Task: estimate the DFT-r2SCAN result for C14 TaV<sub>2</sub>.
Answer: formation energy from the elements -0.14 eV/atom

Task: estimate the DFT-r2SCAN result for the (100) facet of monoclinic Mo<sub>2</sub>NiP (P2<sub>1</sub>/m) (treated as non-magnetic).
Answer: workfunction 4.56 eV

Task: estimate the DFT-r2SCAN result for hexagonal V<sub>4</sub>SiC<sub>3</sub> (P6<sub>3</sub>/mmc).
Answer: B<sub>0</sub> 253 GPa

Q: What does r2SCANh give for cubic Cu<sub>2</sub>HfGa (Fm-3m)?
A: The cell volume per atom is 14.5 Å³ per atom.

Q: What does the study of a defect (r2SCAN+rVV10, against HSE06's band edges) give for a substitutional boron impurity at the cadmium site in monoclinic Cd<sub>2</sub>ZnTe<sub>3</sub> (Cc)?
A: The defect formation energy at mid-gap under the most favorable growth conditions is 2.01 eV and the mid-gap defect formation energy minimised over sites and allowed chemical potentials is 2.01 eV.

Task: estimate the DFT-r2SCAN result for orthorhombic Hf<sub>3</sub>C<sub>2</sub> (Fddd).
Answer: formation energy from the elements -0.94 eV/atom

Q: What does DFT-r2SCAN give for Zr2Cu2Si3 (P4/nmm)?
A: The formation energy from the elements is -0.61 eV/atom.

Task: estimate the DFT-HSE06 result for AlOF (Pnma).
Answer: cell volume per atom 10.1 Å³ per atom

Q: What does r2SCAN+rVV10, against HSE06's band edges give for a substitutional titanium impurity at the germanium site in triclinic Ge<sub>4</sub>SeS<sub>3</sub> (P-1)?
A: The donor CTL below the CB minimum is 0.96 eV, the acceptor level above the VBM is 1.31 eV and the ionisation energy of the defect's deepest level with respect to the closer band edge is 0.67 eV.

Task: estimate the DFT-r2SCAN result for the (111) facet of cubic LiPd<sub>6</sub>Pb (Fm-3m).
Answer: E<sub>surf</sub> 1.13 J m⁻²

Q: What does DFT-r2SCAN give for tetragonal ScRuIn (I4mm)?
A: The rigidity modulus is 68 GPa and the elastic modulus is 174 GPa.

Q: What does DFT-HSE06 give for orthorhombic LiBaSb (Pnma)?
A: The calculated E<sub>g</sub> (direct) is 1.05 eV and the calculated E<sub>g</sub>^SOC is 0.88 eV.